DFT results

* RuCp2 adsorbed on bare TiN(111), ending in Ti, coverage 1.08 per nm², intact: rev-vdW-DF2 (remark: partly dissociated, with a bond stretched by over 18%; at best metastable, as a reacted form is lower in r2SCAN+rVV10) shortest adsorbate–surface Ru–Ti distance 2.59 angstrom